r2SCAN on r2SCAN+rVV10 geometries predicts that a Se atom (bonded to 2 H, and to Hf of the surface) of intact adsorbed H2Se on OH-terminated amorphous HfO2 (6.7 OH nm⁻²) (coverage 0.84 per nm²) (remark: one small patch, and a learned potential made the glass) has a ground-state QTAIM charge of Se of 0.10 e, a Bader atomic charge q(Se) in the core-hole final state, hole charge counted of 0.21 e and a core-hole-induced increase in the adsorbate's Bader electron count (overestimates CT) of 0.20. r²SCAN predicts that the indium-vacancy pair (InZn–VZn) in sphalerite ZnSe (charge -1) has a Se Bader charge (one atom, 4.4 Å from the defect center) of -0.80 e, a ⟨q_Bader⟩ over 4 Zn atoms at 5.2 Å from the defect centre of 0.79 e and a Zn Bader charge (one atom, 5.9 Å from the defect center) of 0.79 e. r²SCAN predicts that cleavage fracture on a (111) plane decorated with Se_Si substitutional defects in CoSi2 (#225) (fluorite-type structure, 2.05 Se per nm² or 1 per 4 primitive cells of the plane, neutral cell, cut between atomic planes 1.53 Å apart, with Si outermost on both sides, with Se on the relaxed surface after cleaving) has a Se Bader charge of -0.37 e, a d_min(Se-Co) of 2.338 Å and a height of selenium relative to the outermost substrate atom of 0.39 Å.